| crystal | symmetry | functional | remark | enthalpy of mixing ΔH_mix from the Imm2 end members Cd3SSeTe and Hg3SSeTe [meV atom⁻¹] |
|---|---|---|---|---|
| Cd2HgSSeTe | C2 | LDA | doubtful: it includes the strain energy of another functional's geometry | -5.966 |